Computed values

Calculations on RuNiNb6 (Pm-3, cubic) with DFT-r2SCAN yield a 11 component of the elastic stiffness tensor in Voigt notation of 374 GPa, a 12 component of the elastic stiffness tensor in Voigt notation of 120 GPa and a 44 component of the elastic stiffness tensor in Voigt notation of 61.8 GPa.
With DFT-r2SCAN, we obtain for Ga3IrY (Pm-3m, cubic) an ε_2 at 3 eV excluding the intraband (Drude) term of 15 and an ε_2 at 5 eV excluding the intraband (Drude) term of 11.
Calculations on TiRhIr2Al4 (R-3m) with DFT-r2SCAN yield a mean Bader atomic volume of titanium of 10.7 Å3, a mean Bader atomic volume of rhodium of 20.5 Å3, a mean Bader atomic volume of iridium of 29.0 Å3 and a mean Bader atomic volume of aluminum of 5.5 Å3.
With r2SCAN+U, we obtain for WCrBiO6 (P42nm, tetragonal) a Néel temperature of 13 K, a magnetic transition temperature (MFA) of 18 K, a Weiss temperature θ_W of -2.1 K, a spin-wave bandwidth of 4.0 meV and a maximum magnon velocity of 1.0 km/s.